DFT results

Formula, Symmetry, Theory, Result
Cs4La3CeS8, R-3m, r²SCAN+rVV10 shifted to the HSE06 gap, static index of refraction (electronic only) 1.99; ion-clamped dielectric constant 3.95; refractive index at a wavelength of 589 nm 2.04; long-wavelength birefringence 0.062; birefringence Δn at 589 nm 0.070; Abbe no. 28
Na2NiAlO4, P2/m, r²SCAN+U shifted to the HSE06 gap, static index of refraction (electronic only) 2.13; ion-clamped dielectric constant 4.55; refractive index at a wavelength of 589 nm 2.91; long-wavelength birefringence 0.510; birefringence Δn at 589 nm 1.838; energy at which direct absorption first reaches 1 per micrometre 2.13 eV